DFT results

Formula	System	Functional	Remark	Isotropic hyperfine constant a(²⁹Si) [MHz]	b(²⁹Si) (A∥ = a + 2b) [MHz]
diamond cubic Si	C–Co complex (C_Si–Co_i), charge 0, spin 1/2, about C2v symmetry, nucleus: Si with 4 Si at 2.35 to 2.46 Å and 1 Co at 2.66 Å, 2.66 Å from the atom with the most spin, mean of 4 alike	PBEsol on HSE06 geometries	rough, as it's sensitive to the k-mesh; the isotropic part lacks core polarization	-9.58	1.67